* HgF (mercurous fluoride) (space group I4/mmm, No. 139): r²SCAN+SOC valence-band spin splitting 0.00 meV, coefficient α of the SOC-induced valence-band spin splitting 0.00 eV Å, conduction-band spin splitting Δ_c 0.00 meV, coefficient α of the linear-in-k spin splitting in the conduction band 0.00 eV Å
* KC2N3 (potassium dicyanamide) (space group P21/c, No. 14): r²SCAN+SOC valence-band spin splitting 0.00 meV, coefficient α of the SOC-induced valence-band spin splitting 0.00 eV Å, conduction-band spin splitting Δ_c 0.00 meV, coefficient α of the linear-in-k spin splitting in the conduction band 0.00 eV Å
* MgSb2Se4 (space group C2/m): r²SCAN+SOC valence-band spin splitting 0.00 meV, coefficient α of the SOC-induced valence-band spin splitting 0.00 eV Å, conduction-band spin splitting Δ_c 0.00 meV, coefficient α of the linear-in-k spin splitting in the conduction band 0.00 eV Å
* Ba2GaSbS5 (space group Cmc21, No. 36): r²SCAN+SOC valence-band spin splitting 2 meV, conduction-band spin splitting Δ_c 7 meV, coefficient α of the linear-in-k spin splitting in the conduction band 0.12 eV Å